Relaxed structures from a DFT study of a Mo vacancy near the interface of amorphous SiO2 on monolayer MoS2

They can include metastable forms and reference structures, such as a clean host or a free molecule. Learned potentials proposed many of the starting structures, and made any amorphous part.

A periodic cell (H8Mo15O86S32Si41, charge -3, net moment 1 μB), relaxed in HSE06+D3(BJ):
182
Lattice="12.6898 0 0 0 10.9897 0 0 0 22.2049" pbc="T T T"
S 0.281 0.158 1.532
S 3.44 0.153 1.513
S 6.633 0.193 1.538
S 5.063 2.933 1.514
S 8.218 2.945 1.536
S 3.568 5.71 1.472
S 6.666 5.7 1.517
S 5.077 8.442 1.513
S 8.224 8.459 1.534
S 9.8 0.196 1.557
S 11.371 2.968 1.566
S 9.795 5.707 1.591
S 1.844 8.352 1.629
S 11.354 8.436 1.568
S 0.229 5.698 1.686
S 1.867 3.301 2.064
Mo 5.103 4.763 3.04
Mo 0.19 1.94 3.092
Mo 3.548 1.944 3.066
Mo 6.635 2.028 3.068
Mo 9.787 2.034 3.084
Mo 8.199 4.786 3.078
Mo 11.314 4.774 3.146
Mo 0.181 7.508 3.145
Mo 3.536 7.484 3.055
Mo 6.654 7.529 3.059
Mo 9.765 7.551 3.109
Mo 1.869 10.25 3.092
Mo 5.042 10.257 3.061
Mo 8.205 10.27 3.083
Mo 11.382 10.257 3.095
S 1.865 3.309 4.087
S 3.517 5.69 4.537
S 3.461 0.166 4.632
S 6.613 0.198 4.604
S 9.787 0.2 4.609
S 8.199 2.946 4.616
S 11.364 2.929 4.636
S 5.057 2.953 4.603
S 6.631 5.698 4.603
S 9.721 5.708 4.642
S 1.891 8.363 4.597
S 5.072 8.433 4.582
S 8.183 8.455 4.63
S 0.292 0.157 4.653
S 11.327 8.47 4.659
S 0.112 5.75 4.762
H 10.891 1.007 6.484
H 4.835 8.977 6.614
H 11.706 6.35 6.659
O 11.107 1.166 7.411
O 11.241 6.52 7.52
H 10.282 8.075 7.51
O 4.69 9.248 7.538
O 9.756 8.879 7.648
O 11.055 3.871 7.701
O 0.717 2.61 7.835
Si 11.771 2.472 8.026
O 7.308 9.794 7.989
Si 5.768 10.003 8.428
Si 11.006 5.267 8.502
O 5.392 0.586 8.595
Si 8.535 8.979 8.658
O 3.235 2.12 8.784
Si 1.674 2.293 9.104
O 9.544 5.389 9.202
O 8.019 7.531 9.192
Si 4.676 1.74 9.429
O 5.662 3.008 9.477
O 6.82 5.253 9.495
O 12.177 5.218 9.641
O 11.591 2.236 9.655
O 1.11 0.892 9.76
Si 8.192 6.061 9.774
O 5.69 9.385 9.93
O 8.956 9.773 10.012
O 1.46 3.479 10.216
Si 5.723 4.388 10.291
O 4.241 5.01 10.3
Si 12.326 1.038 10.44
O 1.871 6.05 10.391
O 11.392 10.713 10.451
Si 0.753 4.889 10.562
O 4.004 7.521 10.732
O 4.477 1.388 11.005
Si 3.34 6.109 11.04
Si 9.861 10.638 10.974
O 9.264 1.166 11.094
Si 4.739 8.878 11.091
O 8.274 5.984 11.401
O 3.583 9.969 11.403
O 6.06 4.263 11.888
O 10.722 5.915 11.943
O 12.638 1.429 11.99
Si 3.887 0.398 12.115
O 9.328 3.59 12.182
O 0.36 4.971 12.161
Si 8.794 2.068 12.346
Si 9.322 5.216 12.335
O 7.174 2.058 12.429
O 5.677 8.699 12.409
O 0.913 10.01 12.521
O 9.831 10.005 12.482
O 2.539 1.05 12.712
O 3.25 5.871 12.656
O 12.671 7.571 12.709
Si 12.062 6.078 12.813
Si 0.999 0.604 12.884
Si 6.276 3.224 13.092
O 4.972 0.064 13.279
Si 0.847 8.7 13.454
Si 5.952 9.796 13.568
O 7.475 10.291 13.608
O 9.283 1.26 13.683
O 2.338 8.108 13.711
O 4.882 2.734 13.759
Si 9.044 10.632 13.757
O 9.08 5.549 13.889
Si 2.949 6.642 14.043
O 7.126 3.814 14.35
O 0.556 0.812 14.413
O 11.629 5.91 14.369
O 4.351 6.778 14.85
O 0.221 9.212 14.872
O 1.849 5.906 14.998
Si 10.142 5.989 15.019
O 5.62 9.109 14.978
O 9.601 10.022 15.127
Si 4.326 2.782 15.285
O 3.061 3.745 15.322
O 9.605 7.433 15.491
Si 0.492 10.661 15.559
O 3.888 1.326 15.806
Si 4.991 7.892 15.828
Si 7.032 3.613 15.957
Si 2.072 4.738 16.106
O 10.183 4.946 16.244
Si 9.445 8.857 16.237
O 5.464 3.393 16.263
O 1.923 10.625 16.286
O 7.852 2.295 16.444
O 12.06 0.138 16.573
O 0.772 3.87 16.575
O 3.817 8.507 16.747
O 7.653 4.86 16.783
O 6.149 7.314 16.81
Si 2.926 0.711 16.95
O 8.017 9.07 16.984
O 10.662 8.918 17.267
Si 9.138 4.875 17.48
O 2.721 5.337 17.465
O 9.885 1.079 17.579
O 2.095 1.881 17.674
Si 8.65 2.066 17.845
Si 11.421 0.76 17.909
Si 0.889 2.934 17.926
Si 6.877 8.318 17.893
O 3.803 10.885 18.011
Si 4.02 9.288 18.16
O 12.231 2.118 18.268
O 9.279 3.496 18.3
O 9.465 6.128 18.396
O 5.611 9.141 18.518
O 0.164 8.456 18.611
Si 11.342 9.021 18.733
O 7.604 1.476 18.912
O 1.3 3.919 19.132
Si 2.333 5.189 19.059
O 2.881 8.706 19.133
O 11.454 10.62 19.067
O 7.67 7.74 19.157
O 1.56 6.497 19.567
Si 9.108 7.132 19.63
Si 1.428 8.107 19.602
O 10.323 8.224 19.712
H 7.772 1.5 19.854
O 3.689 4.936 19.875
H 3.738 5.132 20.82
O 8.856 6.324 20.958
O 0.971 8.73 20.985
H 9.378 6.237 21.774
H 1.381 8.568 21.859

A periodic cell (H8Mo15O86S32Si41, charge +1, net moment 3 μB), relaxed in HSE06+D3(BJ):
182
Lattice="12.6898 0 0 0 10.9897 0 0 0 22.2049" pbc="T T T"
S 0.764 0.035 1.584
S 3.942 0.04 1.592
S 7.116 0.076 1.595
S 10.278 0.073 1.588
S 5.556 2.824 1.603
S 8.709 2.811 1.588
S 11.868 2.836 1.594
S 0.667 5.65 1.62
S 7.151 5.574 1.576
S 10.258 5.581 1.586
S 5.575 8.337 1.576
S 8.7 8.333 1.575
S 11.82 8.338 1.594
S 4.021 5.606 1.709
S 2.371 8.274 1.671
S 2.365 3.154 2.159
Mo 0.67 1.795 3.15
Mo 7.137 1.902 3.14
Mo 10.281 1.905 3.13
Mo 8.703 4.647 3.13
Mo 11.811 4.689 3.142
Mo 0.663 7.39 3.144
Mo 7.138 7.405 3.12
Mo 10.251 7.412 3.129
Mo 5.544 10.139 3.145
Mo 8.694 10.145 3.125
Mo 11.852 10.146 3.139
Mo 4.055 1.8 3.156
Mo 5.641 4.661 3.152
Mo 4.056 7.447 3.16
Mo 2.35 10.154 3.16
S 2.359 3.11 4.214
S 4.009 5.595 4.588
S 0.747 0.036 4.718
S 3.954 0.039 4.713
S 7.131 0.072 4.678
S 10.259 0.068 4.657
S 5.571 2.82 4.699
S 8.717 2.814 4.68
S 11.854 2.845 4.661
S 0.621 5.645 4.712
S 7.17 5.591 4.696
S 10.238 5.585 4.674
S 2.355 8.269 4.663
S 5.608 8.33 4.695
S 8.691 8.325 4.672
S 11.807 8.337 4.683
O 11.162 1.37 7.106
H 11.907 6.685 7.243
H 4.388 8.536 7.44
O 4.55 9.478 7.387
H 10.771 0.592 7.51
O 10.989 3.967 7.655
O 11.087 6.637 7.74
H 10.202 8.28 7.684
O 9.635 9.067 7.669
O 0.65 2.733 7.875
Si 11.711 2.573 8.033
O 7.155 9.816 7.953
Si 5.631 10.076 8.442
O 5.283 0.652 8.595
Si 10.864 5.274 8.616
Si 8.387 9.056 8.697
O 3.108 2.135 8.808
O 7.981 7.555 9.131
Si 1.558 2.328 9.174
O 9.365 5.343 9.194
O 5.519 3.099 9.414
Si 4.566 1.809 9.458
O 6.658 5.356 9.466
O 11.414 2.241 9.601
O 0.929 0.911 9.715
O 12.03 5.144 9.72
Si 8.055 6.097 9.79
O 5.534 9.326 9.858
O 8.744 9.852 10.047
O 4.09 5.106 10.222
O 1.325 3.462 10.32
Si 5.566 4.47 10.262
Si 12.157 1.057 10.431
O 1.694 6.046 10.397
O 11.195 10.75 10.38
O 3.757 7.612 10.646
Si 0.612 4.875 10.671
O 4.405 1.475 11.026
Si 3.179 6.17 11.01
Si 9.693 10.696 11.006
O 9.12 1.228 11.105
Si 4.552 8.923 11.059
O 3.457 10.083 11.301
O 8.146 6.034 11.402
O 5.883 4.326 11.846
O 12.463 1.452 11.966
O 10.586 5.947 11.977
Si 3.752 0.469 12.103
O 9.179 3.638 12.185
O 0.215 4.994 12.249
O 7.012 2.129 12.415
Si 8.631 2.125 12.364
Si 9.179 5.258 12.363
O 5.482 8.731 12.368
O 0.756 10.057 12.488
O 9.704 10.059 12.498
O 2.38 1.118 12.635
O 3.157 5.949 12.618
O 12.529 7.601 12.726
Si 0.854 0.646 12.861
Si 11.909 6.12 12.881
Si 6.091 3.288 13.058
O 4.793 0.079 13.28
Si 0.706 8.753 13.437
Si 5.791 9.816 13.539
O 7.313 10.313 13.537
O 9.1 1.3 13.694
O 4.699 2.768 13.701
O 2.216 8.189 13.657
Si 8.87 10.673 13.76
O 8.913 5.577 13.911
Si 2.794 6.713 13.997
O 6.902 3.918 14.318
O 0.448 0.862 14.396
O 11.446 5.971 14.427
O 1.627 5.966 14.858
O 4.151 6.824 14.882
O 0.088 9.264 14.857
O 5.501 9.116 14.95
Si 9.95 6.027 15.059
O 9.399 10.057 15.137
Si 4.111 2.838 15.214
O 2.848 3.805 15.209
O 9.378 7.461 15.521
Si 0.316 10.717 15.542
O 3.651 1.39 15.743
Si 4.816 7.95 15.825
Si 6.803 3.685 15.918
Si 1.828 4.79 15.956
O 5.231 3.447 16.224
Si 9.276 8.893 16.243
O 9.97 5.002 16.304
O 7.628 2.357 16.373
O 0.541 3.914 16.444
O 1.698 10.694 16.365
O 11.825 0.189 16.495
O 3.664 8.636 16.729
O 7.416 4.913 16.787
Si 2.72 0.815 16.927
O 5.947 7.384 16.854
O 7.876 9.124 17.052
O 10.531 8.922 17.243
O 2.463 5.429 17.309
O 9.651 1.118 17.52
Si 8.891 4.896 17.502
O 1.911 2.006 17.65
Si 11.197 0.826 17.826
Si 8.402 2.086 17.781
Si 0.651 3.018 17.817
Si 6.692 8.392 17.904
O 3.651 0.043 17.992
Si 3.867 9.434 18.122
O 12.01 2.184 18.179
O 8.987 3.507 18.317
O 9.2 6.107 18.5
O 5.461 9.296 18.509
H 6.795 0.801 18.691
O 12.676 8.528 18.746
Si 11.158 9.097 18.716
O 7.398 1.512 18.91
Si 2.132 5.243 18.895
O 1.028 4.045 19.012
O 11.256 10.699 19.013
O 2.739 8.86 19.129
O 7.435 7.798 19.21
H 4.101 4.291 19.303
O 1.527 6.577 19.539
Si 8.905 7.226 19.623
Si 1.33 8.176 19.59
O 3.491 4.905 19.712
O 10.114 8.313 19.695
O 8.823 6.594 21.11
O 1 8.686 21.089
H 8.144 5.934 21.252
H 1.702 8.594 21.737

A periodic cell (H8Mo15O86S32Si41), relaxed in HSE06+D3(BJ):
182
Lattice="12.6898 0 0 0 10.9897 0 0 0 22.2049" pbc="T T T"
S 0.574 0.005 1.506
S 3.798 0.005 1.492
S 2.182 2.764 1.466
S 5.392 2.862 1.531
S 6.965 0.114 1.562
S 10.115 0.11 1.573
S 8.547 2.844 1.581
S 11.69 2.878 1.562
S 3.918 5.642 1.56
S 7.016 5.61 1.567
S 10.1 5.613 1.599
S 5.416 8.343 1.565
S 11.659 8.346 1.599
S 8.551 8.371 1.569
S 0.519 5.648 1.652
S 2.193 8.222 1.661
Mo 0.59 1.823 3.008
Mo 3.793 1.831 2.989
Mo 6.947 1.935 3.103
Mo 10.13 1.932 3.117
Mo 5.417 4.709 3.071
Mo 8.542 4.677 3.125
Mo 11.659 4.717 3.136
Mo 3.89 7.394 3.143
Mo 6.994 7.444 3.104
Mo 10.088 7.448 3.136
Mo 2.192 10.153 3.084
Mo 5.383 10.179 3.087
Mo 8.532 10.186 3.112
Mo 11.688 10.177 3.112
Mo 0.496 7.405 3.168
S 2.185 3.618 3.296
S 0.635 0.104 4.625
S 3.756 0.115 4.601
S 6.942 0.119 4.644
S 10.106 0.108 4.644
S 5.291 2.859 4.59
S 11.781 2.853 4.601
S 6.971 5.603 4.646
S 2.2 8.297 4.638
S 5.439 8.377 4.633
S 8.535 2.836 4.658
S 10.074 5.605 4.671
S 3.905 5.676 4.664
S 8.524 8.369 4.67
S 11.643 8.392 4.682
S 0.424 5.69 4.768
H 4.79 8.894 6.809
H 11.793 6.483 6.995
O 11.275 1.302 7.102
O 4.648 9.706 7.3
H 10.835 0.532 7.468
O 11.049 3.902 7.671
O 11.16 6.565 7.72
H 10.298 8.3 7.693
O 9.746 9.096 7.732
O 0.723 2.689 7.913
Si 11.784 2.512 8.034
O 7.242 9.81 7.995
Si 5.709 10.092 8.447
Si 10.928 5.221 8.611
Si 8.475 9.05 8.726
O 5.416 0.648 8.801
O 3.18 2.086 8.883
O 8.094 7.538 9.139
Si 1.623 2.283 9.21
O 9.439 5.3 9.224
O 5.556 3.141 9.459
O 6.73 5.367 9.496
Si 4.639 1.83 9.555
O 11.468 2.181 9.605
O 12.069 5.088 9.748
O 0.993 0.866 9.756
Si 8.141 6.083 9.8
O 5.52 9.192 9.77
O 8.789 9.831 10.101
Si 5.625 4.511 10.298
O 4.171 5.189 10.263
Si 12.214 1.015 10.449
O 1.377 3.416 10.36
O 1.727 6.003 10.43
O 11.252 10.707 10.427
Si 0.653 4.827 10.694
O 3.672 7.671 10.786
Si 4.58 8.945 11.038
Si 9.748 10.677 11.045
O 9.182 1.213 11.141
O 4.471 1.587 11.146
Si 3.195 6.18 11.062
O 3.564 10.178 11.265
O 8.218 6.031 11.418
O 5.937 4.347 11.887
O 12.512 1.421 11.988
O 10.651 5.956 12.001
Si 3.82 0.514 12.153
O 9.254 3.634 12.207
O 0.257 4.954 12.278
O 5.554 8.78 12.325
O 7.076 2.143 12.439
Si 8.695 2.125 12.388
Si 9.247 5.256 12.378
O 0.841 10.036 12.523
O 9.759 10.053 12.544
O 2.429 1.118 12.693
O 3.172 5.903 12.666
O 12.617 7.576 12.752
Si 0.905 0.63 12.888
Si 11.976 6.102 12.903
Si 6.148 3.296 13.086
O 4.831 0.073 13.34
Si 0.779 8.733 13.471
Si 5.846 9.814 13.54
O 7.361 10.333 13.561
O 9.156 1.306 13.726
O 4.762 2.771 13.746
O 2.284 8.169 13.715
Si 8.919 10.68 13.793
O 8.974 5.568 13.927
Si 2.842 6.681 14.042
O 0.477 0.844 14.419
O 6.962 3.917 14.352
O 11.504 5.968 14.45
O 1.675 5.951 14.919
O 4.209 6.78 14.912
O 5.577 9.056 14.926
O 0.141 9.245 14.883
Si 10.006 6.026 15.076
O 9.437 10.062 15.173
Si 4.177 2.834 15.258
O 2.913 3.8 15.266
O 9.427 7.46 15.531
Si 0.367 10.7 15.566
O 3.715 1.385 15.784
Si 4.881 7.922 15.83
Si 6.872 3.674 15.95
Si 1.884 4.775 16.015
O 5.303 3.433 16.266
O 10.03 5.003 16.324
Si 9.317 8.886 16.266
O 7.702 2.347 16.397
O 1.757 10.685 16.374
O 11.883 0.168 16.529
O 0.599 3.89 16.492
O 3.734 8.634 16.718
O 7.483 4.9 16.82
O 6.004 7.36 16.87
Si 2.777 0.797 16.956
O 7.915 9.11 17.072
O 10.57 8.912 17.263
O 2.511 5.41 17.371
Si 8.961 4.888 17.53
O 9.708 1.09 17.558
O 1.967 1.981 17.69
Si 8.471 2.076 17.808
Si 11.254 0.796 17.864
Si 0.707 2.992 17.863
Si 6.74 8.367 17.927
O 3.701 0.014 18.017
Si 3.915 9.403 18.132
O 12.066 2.156 18.217
O 9.073 3.493 18.33
O 9.267 6.097 18.525
O 5.507 9.264 18.529
H 6.881 0.784 18.748
O 0.041 8.491 18.715
Si 11.215 9.064 18.733
O 7.458 1.524 18.938
Si 2.178 5.219 18.96
O 11.319 10.665 19.043
O 1.081 4.012 19.062
O 2.78 8.812 19.113
O 7.488 7.775 19.227
H 4.108 4.206 19.451
O 1.559 6.553 19.588
Si 1.366 8.153 19.601
Si 8.954 7.206 19.658
O 10.175 8.281 19.712
O 3.53 4.893 19.782
O 8.857 6.584 21.136
O 0.999 8.717 21.061
H 8.042 6.159 21.407
H 1.585 8.517 21.799

A periodic cell (H8Mo16O86S32Si41), relaxed in r2SCAN+rVV10:
183
Lattice="12.6898 0 0 0 10.9897 0 0 0 22.2049" pbc="T T T"
S 3.944 -0.001 1.506
S 5.537 2.747 1.506
S 8.706 2.741 1.503
S 11.881 2.745 1.498
S 2.362 2.751 1.503
S 0.781 5.502 1.507
S 3.949 5.49 1.511
S 7.115 5.486 1.506
S 10.294 5.495 1.514
S 2.372 8.24 1.544
S 5.535 8.238 1.509
S 8.707 8.246 1.508
S 11.873 8.239 1.517
S 0.774 10.987 1.51
S 7.115 10.987 1.506
S 10.292 10.983 1.502
Mo 0.778 1.832 3.058
Mo 3.949 1.833 3.058
Mo 7.121 1.829 3.062
Mo 10.294 1.828 3.058
Mo 2.361 4.578 3.068
Mo 5.537 4.574 3.068
Mo 8.703 4.571 3.06
Mo 11.884 4.58 3.053
Mo 0.771 7.325 3.074
Mo 3.955 7.318 3.072
Mo 7.128 7.318 3.058
Mo 10.288 7.329 3.07
Mo 2.362 10.083 3.074
Mo 5.53 10.076 3.064
Mo 8.701 10.069 3.061
Mo 11.877 10.073 3.067
S 0.77 0.008 4.627
S 3.947 0.014 4.619
S 7.117 -0.001 4.622
S 2.362 2.744 4.62
S 5.535 2.742 4.622
S 8.711 2.741 4.621
S 11.883 2.757 4.597
S 0.769 5.49 4.627
S 3.95 5.486 4.627
S 7.125 5.489 4.622
S 10.29 5.487 4.612
S 2.364 8.244 4.63
S 5.547 8.233 4.609
S 8.7 8.239 4.623
S 11.873 8.243 4.63
S 10.28 10.983 4.607
H 4.843 8.758 6.881
O 11.194 1.333 7.106
H 11.912 6.713 7.3
O 4.643 9.578 7.342
H 10.823 0.53 7.487
O 11.021 3.937 7.651
H 10.275 8.344 7.691
O 9.74 9.155 7.737
O 11.079 6.622 7.774
O 0.681 2.709 7.903
Si 11.74 2.538 8.031
O 7.233 9.844 7.998
Si 5.695 10.084 8.46
Si 10.877 5.234 8.623
O 5.344 0.646 8.727
Si 8.462 9.071 8.728
O 3.148 2.117 8.852
O 8.076 7.542 9.081
Si 1.593 2.305 9.198
O 9.377 5.279 9.21
O 5.549 3.131 9.437
Si 4.607 1.831 9.52
O 6.663 5.402 9.474
O 11.431 2.216 9.608
O 0.962 0.888 9.749
O 12.041 5.101 9.735
Si 8.088 6.098 9.775
O 5.56 9.255 9.838
O 8.77 9.804 10.133
O 4.105 5.137 10.25
Si 5.585 4.506 10.281
Si 12.18 1.041 10.446
O 1.357 3.437 10.353
O 1.69 6.036 10.415
O 11.229 10.722 10.409
Si 0.627 4.846 10.689
O 3.703 7.649 10.716
Si 3.17 6.181 11.041
O 9.157 1.217 11.128
O 4.442 1.568 11.109
Si 4.565 8.941 11.056
Si 9.732 10.681 11.053
O 3.519 10.156 11.275
O 8.173 6.066 11.392
O 5.919 4.36 11.868
O 12.473 1.454 11.985
O 10.617 5.966 11.966
Si 3.787 0.513 12.139
O 9.194 3.652 12.17
O 0.229 4.968 12.271
Si 9.203 5.277 12.349
O 7.024 2.131 12.393
Si 8.648 2.136 12.366
O 5.489 8.748 12.376
O 0.8 10.063 12.496
O 3.146 5.929 12.65
O 9.765 10.08 12.562
O 2.4 1.141 12.67
O 12.596 7.595 12.708
Si 0.873 0.656 12.879
Si 11.942 6.127 12.877
Si 6.114 3.292 13.063
O 4.809 0.088 13.327
Si 0.748 8.755 13.444
O 7.337 10.328 13.53
Si 5.813 9.819 13.557
O 9.104 1.334 13.719
O 4.714 2.786 13.711
O 2.263 8.204 13.687
Si 8.888 10.701 13.796
O 8.931 5.599 13.897
Si 2.822 6.714 14.03
O 6.956 3.885 14.325
O 0.454 0.863 14.415
O 11.469 6.013 14.424
O 1.649 5.992 14.914
O 4.196 6.806 14.895
O 0.098 9.257 14.858
Si 9.966 6.053 15.049
O 5.556 9.097 14.966
Si 4.132 2.849 15.234
O 2.865 3.819 15.24
O 9.39 10.098 15.19
O 9.38 7.482 15.518
Si 0.339 10.708 15.557
O 3.673 1.393 15.752
Si 4.86 7.934 15.846
Si 6.836 3.68 15.934
Si 1.859 4.807 16.009
O 5.261 3.464 16.225
O 10.008 5.001 16.272
Si 9.271 8.905 16.272
O 7.652 2.352 16.414
O 1.733 10.675 16.361
O 11.856 0.185 16.523
O 0.565 3.932 16.493
O 3.694 8.625 16.732
O 7.46 4.92 16.778
Si 2.75 0.801 16.94
O 5.984 7.365 16.881
O 7.883 9.118 17.098
O 10.541 8.932 17.252
O 2.499 5.44 17.365
Si 8.939 4.908 17.485
O 9.683 1.098 17.583
O 1.922 1.986 17.656
Si 8.442 2.092 17.81
Si 11.237 0.814 17.865
Si 0.682 3.014 17.855
O 3.667 0.019 18.006
Si 6.706 8.373 17.957
Si 3.885 9.411 18.141
O 12.034 2.183 18.218
O 9.065 3.522 18.303
O 9.267 6.153 18.437
O 5.457 9.235 18.569
O 0.007 8.485 18.679
Si 11.188 9.077 18.72
O 7.372 1.486 18.855
Si 2.164 5.236 18.95
O 11.308 10.678 19.045
O 1.062 4.029 19.06
O 2.745 8.825 19.13
O 7.465 7.779 19.258
O 1.514 6.56 19.598
Si 8.936 7.198 19.627
Si 1.325 8.165 19.582
H 7.664 1.138 19.698
O 3.561 4.863 19.67
O 10.153 8.294 19.712
H 3.624 4.911 20.626
O 0.921 8.745 21.036
O 8.765 6.468 21.053
H 9.552 6.174 21.523
H 1.598 8.734 21.723
